| Formula | Symmetry | Case | Method | Remark | Formation energy [eV per atom] |
|---|---|---|---|---|---|
| WReS4 | Pmmn | - | r2SCAN+rVV10 | - | -0.71 |
| BeCd4Se5 | I-4 | - | DFT-r2SCAN | - | -0.77 |
| InGa5Se5S | Cm | - | r2SCAN+D3(BJ) | - | -0.69 |
| Mo2SSe3 | Pm | - | r2SCAN-L | doubtful: it includes the strain energy of another functional's geometry | -0.67 |
| CaPtSi | Pnma | - | DFT-PBEsol | - | -0.98 |
| Mg2YAg | F-43m | - | r2SCAN+D3(BJ)+SOC | doubtful: it includes the strain energy of another functional's geometry | -0.19 |
| CaIn2Ir4Ge4 | I-42m | - | PET-OMAD-S (machine-learned potential) | - | -0.46 |
| MoCu3RuNi3 | Pmm2 | - | PET-OMat-S (machine-learned potential) | - | 0.19 |
| AuInBi | R-3m | - | DFT-PBEsol | - | -0.14 |
| Ga8PAs6Sb | Cm | - | DFT-r2SCAN | - | -0.42 |
| LiAgScAlSe4 | I-4 | - | DFT-HSE06 | - | -1.20 |
| BaSr3Ca2Tc2O12 | P-4 | - | DFT-r2SCAN | - | -2.67 |
| SrAs2Se2S2 | P1 | - | MACE-MPA-0 (machine-learned potential) | - | -0.66 |
| In2SnSe | I-42d | - | DFT-r2SCAN | - | -0.31 |
| Ag3Pd2Sn | C2 | - | PET-MAD-S 1.6 (machine-learned potential) | - | -0.13 |
| IrCo3Te8 | C2/m | 2D sheet, layer count 1 | DFT-HSE06 | doubtful: it includes the strain energy of another functional's geometry | -0.16 |
| RbKNaSb | F-43m | - | DFT-PBEsol | - | -0.40 |
| La3RhAu | Cmcm | - | DFT-r2SCAN | - | -0.71 |
| YScTe4 | C2/c | - | optPBE-vdW | doubtful: it includes the strain energy of another functional's geometry | -1.10 |
| Cs2TaI6 | Fm-3m | - | PET-OMat-S (machine-learned potential) | - | -1.09 |
| Cs2MgSi | Cmcm | - | vdW-DF | - | -0.16 |
| α-BiSeO3Cl | - | - | MACE-MPA-0+D3(BJ) (machine-learned potential) | - | -1.26 |
| ThZn4 | I4/mmm | - | DFT-r2SCAN | - | -0.33 |
| TiMo6 | Fmmm | - | DFT-HSE06 | doubtful: it includes the strain energy of another functional's geometry | -0.02 |